Computed values

At the PBEsol level, HfNi3 [Pmmn] (on the lattice of NbNi3) shows a Θ_D (elastic) of 393.4 K. At the TM level, Ag2HgSnS2Se2 [Fmm2] shows an optical reflectivity at a wavelength of 589 nm of 27.31 %, a n at 589 nm of 2.920, a n at 193 nm of 2.100 and an extinction coefficient κ (λ = 193 nm) of 1.816. At the PBEsol level, Mn3AsCl2Br [Pm] (-0.5% biaxial strain in the (010) plane) shows a distance from As to its farthest first-shell neighbor of 2.463 Å. At the PBEsol level, ordered Sn0.2Si0.8 [I-4m2] shows a volume of 22.6 Å³ per atom.